{"formula": "amorphous In-Ga-Zn oxide (In:Ga:Zn = 2:3:1)", "case": "H atom (of a hydroxyl; nearest O at 0.983 and 1.90 Å; its O has Ga at 1.91 Å (which has 4 O), Ga at 1.98 Å (5 O), In at 2.50 Å (6 O)) at interstitial H (charge +1; as a hydroxyl; nearest metals Ga at 2.4 Å, Ga at 2.5 Å, Ga at 2.8 Å, Ga at 2.8 Å and In at 3.2 Å)", "xc": "r²SCAN", "remark": "such values missed their lab check, which had only other elements; a learned potential made the glass", "C_Q (e²qQ/h) of ²H [MHz]": 0.237, "electric-field-gradient (EFG) asymmetry η": 0.09}
{"formula": "aqueous reaction in which the HO2⁻ anion oxidizes the silicon–tin bond of the SiGeSn model cluster SiF3-SnH3", "case": "reactants plus 3 explicit H2O, etchant conc. 1 M, multistep oxidative route", "xc": "LC-ωPBE-D3(BJ)/SMD//B3LYP-D4", "remark": "this method missed its lab check; the change with temperature is unreliable; B3LYP-D4 and ωB97M-V disagree, so the saddle may be misplaced", "log10 of the Eyring rate constant per bond (s⁻¹) at 80 °C and 1 M etchant": 3.2}
{"formula": "InGaZnO4 (amorphous, low density, 5.24 g/cm³)", "case": "O atom (neighbours In at 2.12 Å (which has 4 O), In at 2.15 Å (5 O), Zn at 2.15 Å (4 O); 2.22 Å from the defect) at an O vacancy (charge +2; the missing O was bonded to 1 In, 1 Ga and 1 Zn; nearest metals In at 1.8 Å, Zn at 2.1 Å, Ga at 2.5 Å, Zn at 2.8 Å and Zn at 3.1 Å)", "xc": "r²SCAN", "remark": "such values missed their lab check; a learned potential made the glass; includes a lasting rearrangement of the glass; the sign means little, as η is near 1", "C_Q (e²qQ/h) of ¹⁷O [MHz]": -4.74, "electric-field-gradient (EFG) asymmetry η": 0.89}
{"formula": "indium metal (In)", "sg": "I4/mmm", "case": "(101) surface plane, body-centred tetragonal structure, 16.3 Å slab, relaxed in the 1×1 cell, cut between atomic planes 2.72 Å apart, for the outermost In atom", "xc": "r²SCAN", "remark": "in r2SCAN the structure is unstable, or nearly so, even before it's strained", "outward displacement from the ideal bulk position [angstrom]": 0.00, "in-plane displacement from the bulk position [angstrom]": 0.00, "QTAIM atomic charge [e]": 0.04, "d_min(In-In) [angstrom]": 3.227}